DFT results

Compound  Space group  Case  Method  Remark  Result
NbC  Fm-3m, no. 225  Cd$_{\mathrm{Nb}}$ center  PBEsol on r2SCAN geometries  not checked against measurements; the ideal crystal is unstable in this method  heat of solution of cadmium (references: bulk Cd and bulk Nb) 5.59 eV
RhAl  Pm-3m  Mn on Al's site, rich limits set by the pure elements or spontaneous vacancies, ignoring other compounds  optB86b-vdW on r2SCAN geometries  not checked against measurements  solution energy of Mn under Rh-rich conditions, relative to bulk Mn -0.63 eV; solution energy of Mn under Al-rich conditions, relative to bulk Mn 1.10 eV